First-principles data

Q: What does ωB97M-V//r2SCAN+rVV10 give for the reaction Zr* + 4 F* + 2 Ga(NMe2)3(g) → Zr vacancy + ZrF2(NMe2)2(g) + 2 GaF(NMe2)2(g) at a top Zr atom (originally bonded to already come out onto the surface, 6.4 Å from its site, and has 6 F) on m-ZrO2(-111) fluorinated to 18.0 F per nm² (in a rebuilt form of the surface, 1.33 nm² cell) (remark: r2SCAN+rVV10 missed its lab check on which materials etch; the surface has many rebuilt forms, and lower ones may exist; the surface is metastable, as it has a lower form)?
A: The overall reaction energy per atom removed is 3.48 eV.

Task: estimate the DFT (r2SCAN) result for an O atom (bonded to 1 Ga and 2 Zn; 3.37 Å from the defect) at an O vacancy (charge 0; the missing O was bonded to 2 Ga and 1 Zn; nearest metals Ga at 1.5 Å, Ga at 1.8 Å, Ga at 3.2 Å, Zn at 3.3 Å and Zn at 3.4 Å) in a-In–Ga–Zn–O with cation ratio In:Ga:Zn = 1:1:2 (remark: such values missed their lab check; a learned potential made the glass; includes a lasting rearrangement of the glass).
Answer: ¹⁷O quadrupolar coupling constant C_Q 3.99 MHz and ηQ 0.89

Q: What does HSE06//r2SCAN+rVV10 give for a single layer of MoS2 in which 5.7 sulfur atoms per nm² have each been exchanged for 2 O (1.40 nm² cell) (remark: a rebuilt layer, which a real surface needn't reach)?
A: The E_VBM − E_vac of the slab is -7.61 eV and the vacuum-aligned CBM energy of the slab is -6.44 eV.

Q: What does rev-vdW-DF2 give for CH3CH(CH3)NC(CH3)NC(CH3)2O(a) → CH3CH(CH3)NC(CH3)NC(CH3)CH3(a) + O(a) on the Cu(111) facet (remark: not checked against measurements)?
A: The reaction energy for separately adsorbed reactants and products is 0.92 eV.

Task: estimate the scalar-relativistic r2SCAN result for an isolated Sc⁰–Pd⁰ atom pair (lowest electronic state found, head-on collision, by centre-of-mass energy) (remark: not checked against measurements).
Answer: classical turning point at 1000 eV 0.591 angstrom and classical turning point at 3000 eV 0.4051 angstrom

Task: estimate the transition-state theory on ωB97M-V//r2SCAN+rVV10 result for the reaction Mo(CO)6 → MoC6O6(NH2)* (in which the surface's Si-N bond parts, with what it took from the surface in brackets) at a full inhibitor layer of 1,2,4-triazole (bound by triazole + NH2* → C2H2N3* + NH3; 3.4 per nm²) on a-Si3N4 surface bearing 4.3 NH2 groups and 4.3 NH groups per nm² (1.16 nm² cell, gas at 10 Pa) (remark: not checked against measurements; its edge-sharing tetrahedra may be unusually reactive; one patch of a glass that a learned potential made; the slab has a lower form; with estimated vibrations).
Answer: lg(k/s⁻¹) for the reaction starting from the adsorbed state, 250 °C -8.5

Q: What does B2GP-PLYP-D3(BJ)//ωB97X-D3(BJ) give for gaseous Ru(Me-amd)2 (name: bis(N,N'-dimethylacetamidinato)ruthenium) (remark: not checked against measurements)?
A: The vertical IP is 6.22 eV.

Q: What does r2SCAN+rVV10 give for an isolated slab with 6 metal-atom layers built from bulk P21/c HfO2 in the (-111) orientation (bare, doped with 1 La for Hf and 1 F for O per 44 Å² cell, dopants in the second cation layer) (remark: not checked against measurements)?
A: The avg. effective CN of La is 6.7, the mean lanthanum bond length ⟨d⟩ is 2.360 angstrom, the average Bader charge of La is 2.14 e, the mean number of cations bound to F is 3, the mean fluorine bond length ⟨d⟩ is 2.250 angstrom and the average Bader charge of F is -0.78 e.

Q: What does RPBE + dilute-defect thermodynamics with r2SCAN vibrations give for Pt on the Si site in Pt2Si (I4/mmm, no. 139) (remark: not checked against measurements)?
A: The log₁₀ of the thermal-equilibrium defect concentration per lattice site at 400 °C at exact stoichiometry is -18.2, the log10 of the equilibrium defect concentration per lattice site at 400 °C with 0.2 at.% excess Pt is -9.3 and the log10 of the equilibrium defect concentration per lattice site at 400 °C with 0.2 at.% excess Si is -34.1.

Q: What does rev-vdW-DF2 give for subsurface interstitial H under the Si-terminated C54-TiSi2(111) surface (axes a < b < c, 1.5 H atoms/nm², most stable site up to 2.15 Å deep) (remark: the clean surface is partly reconstructed)?
A: The maximum displacement of the host atoms is 0.54 angstrom and the host deformation energy is 0.41 eV.

Q: What does r2SCAN with HSE06 band edges give for Fe on Al's site in GaAl7N8 (Cm) (an ordered alloy, on the 2a site with 4 N neighbours at a mean 1.90 Å, with the pure elements as reservoirs) (remark: not checked against measurements)?
A: The formation energy ΔEf with the Fermi level at the center of the bandgap is 3.57 eV and the defect charge state q (EF at midgap) is 0.00 e.

Q: What does HISS give for the Cu interstitial complexed with substitutional C in Si-I (net spin 1 μB at charge 0 and 0 μB at charge -1, in a metastable form at charge 0) (remark: one charge is never the lowest (negative U); the pair isn't bound at some charges; such values missed their lab check)?
A: The relaxation energy in charge state 0, from the equilibrium geometry of charge state -1 is 0.36 eV and the relaxation energy in charge state -1, from the equilibrium geometry of charge state 0 is 0.40 eV.

Task: estimate the r2SCAN + Landauer transport result for the O interstitial solute at the 70° (10 -6 -4 1)/(8 -6 -2 -9) asymmetric GB in hcp-Ru (site ranked 41 of 137 from the most stable by a learned potential, 0.99 solute atoms per nm²) (remark: this method missed its lab check on pure metals' clean boundaries; it moved off that site as it relaxed).
Answer: increase in resistance-area product over the clean boundary 0.003 fΩ m², RA product 0.762 fΩ m², mean electron reflectance with the (10 -6 -4 1) grain as the incident side 51.7 %, mean electron reflectance with the (8 -6 -2 -9) grain as the incident side 57.5 % and area-normalized Landauer conductance 0.7164 ×10¹⁵ S/m²

Task: estimate the HSE06 on r2SCAN geometries result for Ge-doped β-Ga2O3 (C2/m, 4.17% of Ga sites substituted, 1.6×10²¹ cm⁻³) (periodic array of neutral dopants, site beside 4 O, at the undoped r2SCAN lattice, site symmetry m, no spin-orbit coupling) (remark: this method missed its lab check; another form is close in energy, and other methods may prefer it).
Answer: Fermi level with the valence band maximum set to zero 5.291 eV, increase in the optical gap ΔEg,opt 1.165 eV, m*e,opt 0.451 m_0 and Drude plasma frequency 2.20 eV

Q: What does DFT (r2SCAN) give for a Zn atom (with a share of the trapped electrons; neighbours O at 1.92, 1.96 and 2.02 Å; nearest metal In at 2.67 Å; 1.98 Å from the defect) at an O vacancy (charge 0; the missing O was bonded to 2 In and 2 Zn; nearest metals In at 2.0 Å, Zn at 2.0 Å, Zn at 2.1 Å, In at 2.4 Å and Zn at 3.4 Å) in non-crystalline In-Zn oxide of metal composition In:Zn = 1:2 (remark: such values missed their lab check; a learned potential made the glass; it may ionize in a larger cell; the sign means little, as η is near 1)?
A: The nuclear quadrupole coupling constant C_Q of ⁶⁷Zn is -26.9 MHz and the ηQ is 0.99.

Q: What does r2SCAN + T-matrix and Boltzmann transport give for a La-on-Ge substitution in zinc-blende Ge0.5Si0.5 (ordered model, charge -1, La relaxed off the site, like an interstitial beside a vacancy, no free-carrier scattering, 1e20 defects/cm³) (remark: this method missed its lab check on dopants that give free carriers; the real, disordered material conducts heat much less well; rough, as an atom is too loosely held to be harmonic)?
A: The lattice thermal conductivity κL at 300 K for a boundary mean free path of 20 nm is 5.84 W/(m K), the lattice thermal conductivity κL at 300 K for a boundary mean free path of 100 nm is 9.29 W/(m K) and the lattice thermal conductivity κL at 300 K for a boundary mean free path of 1000 nm is 12.4 W/(m K).

Task: estimate the rev-vdW-DF2//r2SCAN+rVV10 result for the etch step (*O)2SiF(OH) + HF(g) + H2O(g) → (*O)SiF2(OH) + *OH + H2O(g) (HF breaking the Si-O back bond, with H2O as the proton's relay) on amorphous SiO2 with 4.1 OH per nm² (at a site where one Si atom starts bonded to F at 1.59, O at 1.59, O at 1.61, O at 1.63 Å, 1.45 nm² cell) (remark: r2SCAN+rVV10 missed its lab check on barriers; one patch of a glass that a learned potential made; one site of one small amorphous model; the reference surface relaxed to a lower form; the surface is metastable, as it has a lower form).
Answer: activation energy from an intermediate 0.44 eV, ETS relative to the separated reactants -0.75 eV and energy barrier of the back reaction from an intermediate 0.37 eV

Task: estimate the PBEsol on HSE06 geometries result for an O monovacancy in hafnon (HfSiO4) (charge +1, spin 1/2, about Cs symmetry, nucleus: Hf with 7 O at 2.06 to 2.22 Å, 3.12 Å from the atom with the most spin) (remark: this charge is never the stable one; the isotropic part lacks core polarization).
Answer: ¹⁷⁷Hf isotropic hyperfine parameter a_iso -2.61 MHz and axial hyperfine constant b of hafnium-177 with A∥ = a + 2b 2.10 MHz

Task: estimate the r2SCAN+rVV10 result for an isolated slab with 6 metal-atom layers built from bulk P21/c HfO2 in the (-111) orientation (bare, doped with 1 Al for Hf and 1 F for O per 44 Å² cell, dopants in the outermost cation layer) (remark: not checked against measurements).
Answer: avg. effective CN of Al 4.9, mean aluminum bond length ⟨d⟩ 1.875 angstrom, average Bader charge of Al 2.50 e, mean number of cations bound to F 2, mean fluorine bond length ⟨d⟩ 2.210 angstrom and average Bader charge of F -0.79 e

Q: What does HSE06 on r2SCAN geometries give for an O atom (bonded to 4 Zn; 2.95 Å from the defect) at interstitial H (charge +1; as a hydroxyl; nearest metals Ga at 2.5 Å, Zn at 2.5 Å, Zn at 2.6 Å, Zn at 2.7 Å and In at 2.8 Å) in a-In–Ga–Zn–O with cation ratio In:Ga:Zn = 1:1:4 (remark: such values missed their lab check; a learned potential made the glass)?
A: The ¹⁷O quadrupolar coupling constant C_Q is 2.95 MHz.

Q: What does transition-state theory on rev-vdW-DF2//r2SCAN+rVV10 give for the reaction C6H11* + H2O → C6H12O + H* at a full inhibitor layer of 3-hexyne (bound by hexyne + H* → C6H11*; 2.8 per nm²) on Cu2O(100) with bridging OH at an areal density of 5.6/nm², standing in for copper's native oxide (1.43 nm² cell, gas at 10 Pa) (remark: r2SCAN+rVV10 missed its lab check on layers' densities and losses; a higher saddle may lie on the way; with estimated vibrations)?
A: The lg(k/s⁻¹) for the reaction starting from the adsorbed state, 250 °C is -6.6.

Task: estimate the RPBE//rev-vdW-DF2 result for adsorbed CH2CHCH on Ir(111) (remark: the same calculation in rev-vdW-DF2 missed its lab check).
Answer: E_form using CH4 gas and H2 gas as references 3.23 eV

Task: estimate the DFT (r2SCAN) result for an O atom (bonded to 1 In, 2 Ga and 1 Zn; 3.76 Å from the defect) at an O vacancy holding one H (charge +1; as H on metal; the missing O was bonded to 1 Ga and 3 Zn; nearest metals Ga at 1.9 Å, Zn at 2.1 Å, Zn at 2.7 Å, Zn at 3.3 Å and Zn at 3.4 Å) in reduced-density amorphous InGaZnO4 (ρ = 5.53 g cm⁻³) (remark: such values missed their lab check; a learned potential made the glass).
Answer: ¹⁷O quadrupolar coupling constant C_Q -2.84 MHz and ηQ 0.59

Task: estimate the scalar-relativistic LDA result for an isolated O⁰–I⁰ atom pair (lowest electronic state found, relative to the separate atoms) (remark: not checked against measurements).
Answer: interatomic potential at 0.2 Å 7789.4 eV, interatomic potential at 0.25 Å 4798.5 eV, interatomic potential at 0.3 Å 3158.8 eV, interatomic potential at 0.35 Å 2198.8 eV, interatomic potential at 0.4 Å 1582.4 eV and interatomic potential at 0.45 Å 1152.8 eV